Simulation summary

| Formula | Space group | System | Functional | Remark | Result |
|---|---|---|---|---|---|
| ordered PtS0.75Se1.25 | P3m1 | +3% (0001) biaxial strain, out-of-plane dimension fixed | rVV10 | - | density of states N(E) averaged over approximately EF ± 0.4 eV 0.279 states/eV per atom; E_strain 24.49 meV per atom; average in-plane stress (tensile positive) 5.886 GPa |
| Hf5TiS6 | P-62m | - | DFT-HSE06 | - | density of states N(E) averaged over approximately EF ± 0.4 eV 0.088 states/eV per atom |
| GeSe | P-1 | - | mBEEF | - | density of states N(E) averaged over approximately EF ± 0.4 eV 0.088 states/eV per atom |
| SrMgAl4 | Cmmm | - | BEEF-vdW | - | density of states N(E) averaged over approximately EF ± 0.4 eV 0.474 states/eV per atom |
| RuSn | Pm-3m | - | WC | doubtful | density of states N(E) averaged over approximately EF ± 0.4 eV 0.437 states/eV per atom |
| BaSrIn2N2 | Imma | - | SCAN+rVV10 | - | density of states N(E) averaged over approximately EF ± 0.4 eV 0.200 states/eV per atom |
| Sr3La3AlGa2Si3 | C2 | - | mBEEF | - | density of states N(E) averaged over approximately EF ± 0.4 eV 0.499 states/eV per atom |
| LaTi2Ir2 | Fmmm | - | DFT (LDA) | - | density of states N(E) averaged over approximately EF ± 0.4 eV 0.904 states/eV per atom |